Simulation summary

[GW (G0W0 from HSE06)] CaTi2O4 (space group Cmcm): calculated least direct gap = 2.50 eV, calculated band gap with spin-orbit coupling = 2.50 eV, quasiparticle weight at valence top = 0.75, quasiparticle weight at conduction bottom = 0.77
[r2SCAN+SOC] Mn3Ir (space group P4/mmm): magnetic anisotropy constant = 13.8 MJ/m³, magnetic anisotropy energy = 1.6 meV per magnetic atom, magnetic anisotropy field = 45 T, magnetic hardness parameter = 5.37, bound on the energy product = 120 kJ/m³, spin magnetisation = 0.78 T
[DFT-r2SCAN] Sr3N2 (space group R-3c): quadrupole coupling size (N) = 0.569 MHz, highest NQR line (N) = 0.427 MHz
[r2SCAN+rVV10] PdCr2Ta4Se12 (space group C2/m): field gradient Vzz (Cr) = -0.94 ×10²¹ V/m², field gradient's asymmetry (Cr) = 0.09, quadrupole coupling size (Cr) = 3.41 MHz, highest NQR line (Cr) = 1.71 MHz
[DFT-r2SCAN] ordered Ba0.5Sr0.5Pd2Sn (space group P-6m2): reflectance (450 nm) = 39 %, reflectance (550 nm) = 46 %, reflectance (633 nm) = 53 %, reflectance (650 nm) = 56 %
[r2SCAN+rVV10] KNaAgBr3 (space group P21/m): nearest neighbours (Ag–Br) = 2.66 Å, nearest neighbours (Na–Br) = 2.88 Å, nearest neighbours (K–Br) = 3.19 Å
[DFT-r2SCAN] Pr2Zn3Ge6 (space group Cmcm): bulk modulus = 80 GPa
[r2SCAN+rVV10] ordered Cs0.5Rb0.5Br (space group P4/mmm): hole mass (in the ab plane) = 1.6 m_e, hole mass (along c) = 1.9 m_e